First-principles data

DFT-r2SCAN run on vacancy-ordered double perovskite cesium hexaiodoplatinate, +2.4% biaxial strain in the (111) plane, other dimensions held finished: strain energy per atom = 3.473 meV atom⁻¹, average in-plane normal stress (+ tensile, − compressive) = 0.491 GPa
PET-OMAD-S (machine-learned potential) run on MgZn2O3 in Cm, +1.5% biaxial strain in the (001) plane, other dimensions held finished: strain energy per atom = 4.751 meV atom⁻¹, average in-plane normal stress (+ tensile, − compressive) = 4.168 GPa
MACE-MPA-0 (machine-learned potential) run on W6Mo in R-3, +1.5% biaxial strain in the (0001) plane finished: strain energy per atom = 11.43 meV atom⁻¹, average in-plane normal stress (+ tensile, − compressive) = 7.452 GPa
DFT-PBE run on zinc sulphide (ZnS) in P3m1, +6.75% shear strain between [1-100] and [11-20] finished: strain energy per atom = 9.803 meV atom⁻¹, stress in shear = 2.302 GPa
DFT-PBEsol run on kalsilite (KAlSiO4) in P63, +2% biaxial strain in the (0001) plane, other dimensions held finished: strain energy per atom = 3.755 meV atom⁻¹, average in-plane normal stress (+ tensile, − compressive) = 2.289 GPa
PET-OMat-S (machine-learned potential) run on HfZr3O8 in I-42m, +1.5% uniaxial strain along [110], other dimensions held finished: strain energy per atom = 2.638 meV atom⁻¹, uniaxial stress (tension positive) = 4.909 GPa
PET-OMAD-S (machine-learned potential) run on ScInO3 in R3c, -3% biaxial strain in the (0001) plane finished: strain energy per atom = 20.42 meV atom⁻¹, average in-plane normal stress (+ tensile, − compressive) = -9.411 GPa
PET-MAD-S 1.6 (machine-learned potential) run on scandium(III) telluride (Sc2Te3), two-dimensional (2D) nanosheet, -2% uniaxial strain along a shortest lattice vector finished: strain energy per atom = 2.736 meV atom⁻¹, uniaxial membrane stress (negative in compression) = -1.512 N/m
DFT-PBEsol run on Na2TaNbO6 in P4/mmm, +1.12% shear strain between [001] and [100] finished: strain energy per atom = 0.373 meV atom⁻¹, stress in shear = 0.871 GPa
EAM (force field) run on NiAl6 in R-3m, -3.6% biaxial strain in the (0001) plane, other dimensions held finished: strain energy per atom = 28.74 meV atom⁻¹, average in-plane normal stress (+ tensile, − compressive) = -9.728 GPa
PET-OMat-S+D3(BJ) (machine-learned potential) run on ordered MoSe1.25Te0.75 in P3m1, +3.6% biaxial strain in the (0001) plane finished: strain energy per atom = 31.73 meV atom⁻¹, average in-plane normal stress (+ tensile, − compressive) = 6.281 GPa
DFT-PBE run on ordered Si0.5Ge0.5 in R-3m, +1% biaxial strain in the (0001) plane finished: strain energy per atom = 2.458 meV atom⁻¹, average in-plane normal stress (+ tensile, − compressive) = 1.753 GPa
PET-OMat-S (machine-learned potential) run on ordered W0.25Mo0.75 in P2/m, +1.5% uniaxial strain along [100] finished: strain energy per atom = 2.919 meV atom⁻¹, uniaxial stress (tension positive) = 3.855 GPa
MACE-MPA-0 (machine-learned potential) run on TiGeSiO6 in P2, -3% biaxial strain in the (001) plane finished: strain energy per atom = 12.26 meV atom⁻¹, average in-plane normal stress (+ tensile, − compressive) = -3.868 GPa
DFT-PBE run on TiSiC2 in P3m1, +3.6% biaxial strain in the (0001) plane, other dimensions held finished: strain energy per atom = 38.15 meV atom⁻¹, average in-plane normal stress (+ tensile, − compressive) = 13.36 GPa
GFN1-xTB (tight binding) run on GeSi2 in Cm, -1% uniaxial strain along [010] finished: strain energy per atom = 0.830 meV atom⁻¹, uniaxial stress (tension positive) = -1.172 GPa
PET-OMat-S (machine-learned potential) run on NaLiTa2O6 in R32, +3% uniaxial strain along [1-100] finished: strain energy per atom = 6.745 meV atom⁻¹, uniaxial stress (tension positive) = 6.139 GPa
PBEsol+D3(BJ) run on α-MgCl2 in R-3m, +3% biaxial strain in the (0001) plane finished: strain energy per atom = 8.595 meV atom⁻¹, average in-plane normal stress (+ tensile, − compressive) = 2.367 GPa
MEAM (force field) run on Co2Cu3 in R-3m, +1% biaxial strain in the (0001) plane, other dimensions held finished: strain energy per atom = 2.928 meV atom⁻¹, average in-plane normal stress (+ tensile, − compressive) = 3.924 GPa
PET-OMAD-S (machine-learned potential) run on Cu3Ti-type Cu3Sn, -2% uniaxial strain along [001] finished: strain energy per atom = 1.397 meV atom⁻¹, uniaxial stress (tension positive) = -1.667 GPa
DFT-PBEsol run on ordered In0.75Ga0.25As0.25Sb0.75 in Cm, +1.5% uniaxial strain along [100], other dimensions held finished: strain energy per atom = 1.869 meV atom⁻¹, uniaxial stress (tension positive) = 1.299 GPa
DFT (LDA) run on ordered AgIn0.5Ga0.5Te2 in Fmm2, +2.4% uniaxial strain along [010] finished: strain energy per atom = 2.290 meV atom⁻¹, uniaxial stress (tension positive) = 1.049 GPa
PET-OMat-S (machine-learned potential) run on shandite-type Ni3Sn2S2, +0.5% biaxial strain in the (10-10) plane finished: strain energy per atom = 0.337 meV atom⁻¹, average in-plane normal stress (+ tensile, − compressive) = 0.631 GPa
DFT-PBE run on ordered GaP0.5As0.5 in Pmc21, +3.6% uniaxial strain along [010], other dimensions held finished: strain energy per atom = 10.96 meV atom⁻¹, uniaxial stress (tension positive) = 4.427 GPa
optB86b-vdW run on SnPbGe2 in P-4m2, -1.5% biaxial strain in the (110) plane, other dimensions held finished: strain energy per atom = 4.234 meV atom⁻¹, average in-plane normal stress (+ tensile, − compressive) = -1.514 GPa
DFT-r2SCAN run on Sr3ZrTi2O9 in Cmmm, -2.25% biaxial strain in the (001) plane, other dimensions held finished: strain energy per atom = 19.92 meV atom⁻¹, average in-plane normal stress (+ tensile, − compressive) = -11.37 GPa
DFT-r2SCAN run on indium monoselenide (InSe) in I4/mcm, -1% uniaxial strain along [001] finished: strain energy per atom = 0.602 meV atom⁻¹, uniaxial stress (tension positive) = -0.677 GPa
MACE-MPA-0 (machine-learned potential) run on Pd2Ni2GeSi3 in Pm, -3.6% biaxial strain in the (010) plane finished: strain energy per atom = 15.26 meV atom⁻¹, average in-plane normal stress (+ tensile, − compressive) = -4.514 GPa
PBE+D3(BJ) run on ordered W0.5Mo0.5S1.5Se0.5 in P3m1, -3.6% uniaxial strain along [0001] finished: strain energy per atom = 6.252 meV atom⁻¹, uniaxial stress (tension positive) = -3.240 GPa
Stillinger-Weber (force field) run on CdZn2S3 in P3m1, +2.4% biaxial strain in the (0001) plane, other dimensions held finished: strain energy per atom = 14.82 meV atom⁻¹, average in-plane normal stress (+ tensile, − compressive) = 4.478 GPa
CHGNet 0.3.0 (machine-learned potential) run on L12 Fe3Pt, -1% biaxial strain in the (001) plane finished: strain energy per atom = 0.245 meV atom⁻¹, average in-plane normal stress (+ tensile, − compressive) = -0.323 GPa
PET-OMAD-S+D3(BJ) (machine-learned potential) run on ordered Cs0.5Na0.5F in R-3m, +1.5% biaxial strain in the (0001) plane finished: strain energy per atom = 1.542 meV atom⁻¹, average in-plane normal stress (+ tensile, − compressive) = 0.868 GPa